Calculated properties

We ran ωB97M-V//ωB97X-D3(BJ) on the gas-phase ligand exchange Cu(iPr-amd) + AlH(CH3)2 → CuH + Al(iPr-amd)(CH3)2 (iPr-amd: N,N'-diisopropylacetamidinate) (remark: not checked against measurements) and found that its 298 K enthalpy of the transition structure for elementary step 2 of 2 on the singlet PES relative to infinitely separated reactants is -225.8 kJ mol⁻¹.

When the gas-phase ligand exchange Mo(CH2CHCH2)Cp(CO)2 + AlCl3 → MoCpCl(CO)2 + Al(CH2CHCH2)Cl2 is calculated with ωB97M-V//ωB97X-D3(BJ) (remark: not checked against measurements), the 298 K enthalpy of the transition structure for elementary step 1 of 2 on the singlet PES relative to infinitely separated reactants is 22.5 kJ mol⁻¹.

When the ligand redistribution NbCl5(g) + Al(C2H5)3(g) → Nb(C2H5)Cl4(g) + Al(C2H5)2Cl(g) is calculated with PW6B95-D3(BJ)//ωB97X-D3(BJ) (remark: not checked against measurements), the 298 K enthalpy of the transition structure for elementary step 2 of 2 on the singlet PES relative to infinitely separated reactants is -83.0 kJ mol⁻¹.

We ran PBE0-D3(BJ)//ωB97X-D3(BJ) on the gas-phase reaction Hf(CH3O)3Cp + Si(NH2)4 → Hf(CH3O)2(NH2)Cp + Si(NH2)3(OCH3) (second reactant: a molecular model of an amino group; surface modeled: silicon nitride) (remark: not checked against measurements; another of the model's groups binds in the highest saddle, which may lie too low) and found that its 298 K enthalpy of the transition structure for elementary step 1 of 2 on the singlet PES relative to infinitely separated reactants is -48.3 kJ mol⁻¹.

When the gas-phase reaction Ru(cyclo[CHCHCHCHN])(EtCp) + Si(NH2)4 → Ru(EtCp)(NH2) + Si(NH2)3(cyclo[NCHCHCHCH]) (second reactant: a molecular model of an amino group; surface modeled: silicon nitride) is calculated with PBE0-D3(BJ)//ωB97X-D3(BJ) (remark: not checked against measurements), the 298 K enthalpy of the transition structure for elementary step 1 of 2 on the singlet PES relative to infinitely separated reactants is 82.2 kJ mol⁻¹.

When the ligand redistribution IrF6(g) + Al(C2H5)3(g) → Ir(C2H5)F5(g) + Al(C2H5)2F(g) is calculated with r2SCAN-D4//ωB97X-D3(BJ) (remark: not checked against measurements; strong spin-orbit coupling is left out), the transition-state enthalpy at 298 K (relative to the separated reactants, quartet path, step 1 of 2) is -206.4 kJ/mol.

When the ligand redistribution WF6(g) + AlH(CH3)2(g) → WHF5(g) + Al(CH3)2F(g) is calculated with r2SCAN-D4//ωB97X-D3(BJ) (remark: not checked against measurements), the 298 K enthalpy of the transition structure for elementary step 1 of 2 on the singlet PES relative to infinitely separated reactants is -5.5 kJ mol⁻¹.

We ran PW6B95-D3(BJ)//ωB97X-D3(BJ) on the gas-phase ligand exchange Pt(CH3)2(cod) + Si2H6 → PtH(CH3)(cod) + CH3SiH2SiH3 (cod: 1,5-cyclooctadiene) (remark: not checked against measurements; part of the path wasn't followed, so the barrier may be higher) and found that its 298 K enthalpy of the transition structure for elementary step 2 of 2 on the singlet PES relative to infinitely separated reactants is 48.7 kJ mol⁻¹.

When the gas-phase reaction between WOCl4 and BCl3 yielding the addition product W(BCl2O)Cl5 is calculated with ωB97M-V//ωB97X-D3(BJ) (remark: not checked against measurements), the 298 K enthalpy of the transition structure for elementary step 2 of 2 on the singlet PES relative to infinitely separated reactants is 13.9 kJ mol⁻¹.

When the ligand redistribution MoOCl3(g) + BH3(g) → MoH(O)Cl2(g) + BH2Cl(g) is calculated with ωB97M-V//ωB97X-D3(BJ) (remark: not checked against measurements), the transition-state enthalpy at 298 K (relative to the separated reactants, doublet path, step 2 of 2) is -64.6 kJ/mol.

We ran PBE0-D3(BJ)//ωB97X-D3(BJ) on the ligand redistribution TiBr4(g) + Al(C2H5)3(g) → Ti(C2H5)Br3(g) + Al(C2H5)2Br(g) (remark: not checked against measurements) and found that its 298 K enthalpy of the transition structure for elementary step 1 of 2 on the singlet PES relative to infinitely separated reactants is -22.8 kJ mol⁻¹.

When the gas-phase silylation Rh(EtCp)(chd) + SiH4 → Rh(SiH3)(chd) + EtCpH (EtCpH: 1-ethylcyclopentadiene, chd: 1,3-cyclohexadiene) is calculated with PW6B95-D3(BJ)//ωB97X-D3(BJ) (remark: not checked against measurements; part of the path wasn't followed, so the barrier may be higher), the 298 K enthalpy of the transition structure for elementary step 2 of 2 on the singlet PES relative to infinitely separated reactants is 78.6 kJ mol⁻¹.

We ran PBE0-D3(BJ)//ωB97X-D3(BJ) on the reaction of IrCl3 with SiH4 to form Ir(SiH3)Cl2 and HCl in the gas phase (remark: not checked against measurements; strong spin-orbit coupling is left out) and found that its H(TS) − H(separated reactants) at 298 K for triplet step 1 of 2 is -101.6 kJ mol⁻¹.

When the gas-phase ligand exchange Ni(CH2CHCH2)Cp + AlH3 → NiH(CH2CHCH2) + AlH2Cp is calculated with r2SCAN-D4//ωB97X-D3(BJ) (remark: not checked against measurements), the 298 K enthalpy of the transition structure for elementary step 1 of 2 on the singlet PES relative to infinitely separated reactants is -19.7 kJ mol⁻¹.

When the gas-phase oxidative addition of N2H4 to Pt(CH3)2 to form Pt(CH3)2(NH2)2 is calculated with CCSD(T)//ωB97X-D3(BJ) (remark: the same calculation in ωB97M-V missed its lab check on activation energies; spin-contaminated; its basis overbinds saddles with such heavy atoms, so the barrier is probably too low), the 298 K enthalpy of the transition structure for elementary step 2 of 2 on the singlet PES relative to infinitely separated reactants is 29.9 kJ mol⁻¹.

When the gas-phase reaction HN(CH3)2 + Si(OH)3(Si(OH)3) → SiH(OH)3 + Si(OH)3(N(CH3)2) (second reactant: a molecular model of an oxygen vacancy, which is an Si-Si bond; surface modeled: silica) is calculated with r2SCAN-D4//ωB97X-D3(BJ) (remark: not checked against measurements), the 298 K enthalpy of the transition structure for elementary step 1 of 2 on the singlet PES relative to infinitely separated reactants is 52.9 kJ mol⁻¹.